formula; space group; functional; result
orthorhombic LiCdPO4; Pnma, #62; r²SCAN shifted to the HSE06 gap; "refractive index at long wavelengths 1.68; electronic permittivity 2.82; refractive index at 589 nm 1.69; birefringence at long wavelengths 0.010; birefringence at 589 nm 0.012; Abbe number 65"
monoclinic Sr2BiSbO6; P2_1/c, #14; r²SCAN shifted to the HSE06 gap+SOC; "refractive index at long wavelengths 2.14; electronic permittivity 4.57; refractive index at 589 nm 2.23; birefringence at long wavelengths 0.016; birefringence at 589 nm 0.017; Abbe number 15"
Sr3ReH7; P63/mmc; r²SCAN shifted to the HSE06 gap; "refractive index at long wavelengths 2.08; electronic permittivity 4.34; refractive index at 589 nm 2.29; birefringence at long wavelengths 0.013; birefringence at 589 nm 0.050; onset of direct absorption at 1 per μm 2.09 eV"
Rb2HgTe; Fm-3m; r²SCAN+rVV10 shifted to the HSE06 gap; "refractive index at long wavelengths 2.41; electronic permittivity 5.82; refractive index at 589 nm 2.83; onset of direct absorption at 1 per μm 2.74 eV; computed onset above band gap 0.11 eV; onset of direct absorption at 10 per μm 2.81 eV"